Computed values

compound	symmetry	case	method	remark	smallest titanium–aluminum separation at maximum stress between atoms that were neighbours at zero strain [angstrom]	maximum Ti–Al bond length at peak stress (bonds as defined in the unstrained crystal) [angstrom]	shortest Ti–Ti bond length at peak stress among bonds present in the unstrained crystal [angstrom]	largest separation of initially neighboring titanium atoms at the highest stress reached [angstrom]	shortest Al–Al bond length at peak stress among bonds present in the unstrained crystal [angstrom]	largest separation of initially neighboring aluminum atoms at the highest stress reached [angstrom]
tetragonal titanium aluminide	P4/mmm, no. 123	L1₀, (110)[11̄0] shear, other stresses relaxed	r2SCAN	run without spin, though a magnetic state lies lower at the highest stress	2.76	3.05	2.74	2.81	2.74	2.81